Computed values

r²SCAN gives Na2CdPb (F-43m) a flat-surface solar absorptance of 44 %, a localized surface plasmon resonance quality factor −ε_1/ε_2 at 555 nm of 0.28, a spectral reflectance at 555 nm of 71 %, a light transmittance τ_v of a layer of thickness 10 nm under daylight illumination of 10 %, a reflectivity difference ΔR between polarisations at λ = 555 nm of 0 points and a second-highest principal plasma energy divided by the highest of 1.
r²SCAN gives Ba2Mg17 (R-3m) a flat-surface solar absorptance of 23 %, a localized surface plasmon resonance quality factor −ε_1/ε_2 at 350 nm of 2.31, a spectral reflectance at 350 nm of 77 %, a light transmittance τ_v of a layer of thickness 10 nm under daylight illumination of 25 %, a reflectivity difference ΔR between polarisations at λ = 350 nm of 0 points and a second-highest principal plasma energy divided by the highest of 0.88.
r²SCAN gives Co2KAs2 (I4/mmm, no. 139) a flat-surface solar absorptance of 57 %, a localized surface plasmon resonance quality factor −ε_1/ε_2 at 633 nm of 0.17 and a spectral reflectance at 633 nm of 53 %.
r²SCAN predicts that NiHfP (Pnma, no. 62) has a flat-surface solar absorptance of 50 %, a localized surface plasmon resonance quality factor −ε_1/ε_2 at 633 nm of 0.00, a spectral reflectance at 633 nm of 52 %, a light transmittance τ_v of a layer of thickness 10 nm under daylight illumination of 24 % and a reflectivity difference ΔR between polarisations at λ = 633 nm of 6 points.